Calculated properties

Crystal; Case; Method; Remark; Result
amorphous HfO₂ with 6.7×10¹⁴ OH/cm²; "reaction O-H* + Hf(NEtMe)4 → O-Hf(NEtMe)3* + HNEtMe (Hf(NEtMe)4 = tetrakis(ethylmethylamido)hafnium) at a full inhibitor layer of ethanol (bound by EtOH + OH* → C2H5O* + H2O; 5.9 per nm²), less one molecule per cell,, in-plane cell area 1.19 nm², pressure of the gas 10 Pa"; transition-state theory on ωB97M-V//r²SCAN+rVV10; "not checked against measurements; crowded by its periodic images; one patch of a glass that a learned potential made; with estimated vibrations"; log10[k(250 °C)/s⁻¹] for the adsorbed precursor state reacting -11.4
TiN(111) + 1 ML O (next-layer N sites) + 1/3 ML H (on O); reaction O-H* + Hf(OtBu)4 → O-Hf(OtBu)3* + tBuOH (Hf(OtBu)4 = tetrakis(tert-butoxo)hafnium), A = 1.62 nm² per cell; rev-vdW-DF2//r²SCAN+rVV10; "not checked against measurements; the gaseous product is hardly bound there"; ΔEr for forming the adsorbed products from the non-interacting reactants -1.23 eV